Calculated properties

Task: estimate the r2SCAN result for Sc3Mo2Si3 (space group P63/mcm).
Answer: mean Sc Bader volume 11.9 Å³, mean Mo Bader volume 16.7 Å³ and mean Si Bader volume 21.3 Å³

Task: estimate the r2SCAN result for Li2CaTa2O7 (space group Pnma).
Answer: Ta 5d orbital occupancy per atom 2.4, VBM-referenced center of mass of the occupied Ta 5d partial DOS -3.50 eV, O 2p orbital occupancy per atom 5.0 and VBM-referenced center of mass of the occupied O 2p partial DOS -2.01 eV

Task: estimate the r2SCAN result for Y2PtSi (space group Amm2).
Answer: volume 22.3 Å³ per atom

Q: What does r2SCAN give for NaCl3 (space group Pm-3n)?
A: The density of states at the Fermi level is 0.36 per eV per atom.

Task: estimate the r2SCAN+rVV10 result for CrSbTe4 (space group C2/m).
Answer: elastic modulus c11 64.0 GPa, elastic modulus c12 23.4 GPa, elastic modulus c13 34.1 GPa, elastic modulus c22 68.9 GPa, elastic modulus c23 42.6 GPa and elastic modulus c33 59.7 GPa

Task: estimate the r2SCAN result for Sr2MgPd4As3 (space group P-4m2).
Answer: partial DOS of Sr 4d states at EF per eV and Sr atom 0.36, partial DOS of Pd 4d states at EF per eV and Pd atom 0.39, partial DOS of As 4s states at EF per eV and As atom 0.043 and partial DOS of As 4p states at EF per eV and As atom 0.56

Q: What does r2SCAN give for NaLi5Sn4 (space group R3m)?
A: The modulus of rigidity is 8.9 GPa, the E-modulus is 24.3 GPa, the Poisson's ratio is 0.36, the crystal density is 3.97 g/cm^3, the B is 28.0 GPa and the universal anisotropy index (5G_V/GR + KV/KR − 6) is 12.

Q: What does r2SCAN give for BaSrIn6 (space group P-6m2)?
A: The volume is 30.7 Å³ per atom.

Task: estimate the r2SCAN result for AgTeO4 (space group Pca2_1).
Answer: mean Ag spin magnetic moment including the spin polarization it induces 0.70 μ_B

Q: What does r2SCAN give for BaIr2Zn2B (space group P4/mmm)?
A: The λ at the reflectance dip is 660 nm and the reflectivity at the dip wavelength is 39 %.

Task: estimate the HSE06 result for C2H6KO10P2V2 (space group P-1).
Answer: calculated band gap Eg 3.51 eV

Task: estimate the r2SCAN+rVV10 result for Cs6InS4 (space group P6_3mc).
Answer: average net Bader charge per Cs atom 0.71 e, average net Bader charge per In atom 1.21 e and average net Bader charge per S atom -1.30 e

Task: estimate the r2SCAN+U+rVV10 result for Rb2AgCuCl6 (space group I4/mmm).
Answer: maximum spin moment within an atomic sphere 0.32 μ_B

Q: What does r2SCAN+rVV10 give for AgCd3Cl8 (space group C2/m)?
A: The volume is 24.3 Å³ per atom.

Task: estimate the r2SCAN+rVV10 result for K2ThS3 (space group C2/m).
Answer: K 3p orbital occupancy per atom 6.0, VBM-referenced center of mass of the occupied K 3p partial DOS -12.25 eV, Th 6d orbital occupancy per atom 2.2, Th 5f orbital occupancy per atom 0.6, VBM-referenced center of mass of the occupied Th 5f partial DOS -0.49 eV and S 3p orbital occupancy per atom 4.9

Task: estimate the r2SCAN result for ZrNbFe (space group Amm2).
Answer: density of states at the Fermi level 0.84 per eV per atom

Q: What does r2SCAN give for ScMg2In (space group Cmcm)?
A: The K0 is 56 GPa.

Task: estimate the HSE06 result for HoZn3P3 (space group P63/mmc) (remark: 4f levels left out).
Answer: calculated direct band gap 1.99 eV

Task: estimate the r2SCAN result for Sr2Au4In3 (space group Cmce).
Answer: unscreened free-carrier plasma energy ħω_p 3.85 eV, lowest principal unscreened plasma frequency 3.63 eV, lowest plasmon energy 9.26 eV, −Re(ε)/Im(ε) at a wavelength of 633 nm 1.1, solar absorptivity of the opaque material 25 % and T_lum (film thickness 10 nm) 28 %

Q: What does r2SCAN give for Zr2Cu5Zn5 (space group Pmmm) (remark: metallic, and in good metals electrons carry most of the heat)?
A: The ratio of bulk modulus to shear modulus is 1.97, the longitudinal speed of sound is 5.33 km/s, the vt is 2.93 km/s, the mean sound velocity vm is 3.27 km/s, the θD is 401 K and the κL,min is 1.1 W/mK.

Q: What does r2SCAN give for Zr2GaBi3 (space group P-4m2)?
A: The total DOS at the Fermi energy calculated with SOC is 0.32 per eV per atom.

Task: estimate the r2SCAN result for Ca6Mg2O (space group Fm-3m).
Answer: unscreened free-carrier plasma energy ħω_p 3.09 eV, lowest plasmon energy 8.27 eV, −Re(ε)/Im(ε) at a wavelength of 633 nm 0.76, solar absorptivity of the opaque material 36 %, T_lum (film thickness 10 nm) 48 % and average interband dielectric loss factor ε″ over the 800–2500 nm band 21

Task: estimate the r2SCAN+U result for MgVF6 (space group P-1).
Answer: electron DOS effective mass 18 m₀, effective density of states at the conduction band edge at room temperature 1.9e+21 cm^-3, spacing of the two lowest conduction bands in the spin channel of the CBM 0.00 eV, energy of the opposite-spin conduction band minimum above the CBM 0.74 eV, hole mass 19 m₀ and hole DOS effective mass 13 m₀

Q: What does r2SCAN give for TiRuRh2 (space group P4/mmm)?
A: The plasma energy is 6.48 eV, the RMS Fermi velocity is 4.48 ×10⁵ m/s, the product of resistivity and mean free path is 5.87 ×10⁻¹⁶ Ω m², the smallest intraband plasma frequency is 6.24 eV, the largest intraband plasma frequency is 6.94 eV and the ρ0λ along the best axis is 5.45 ×10⁻¹⁶ Ω m².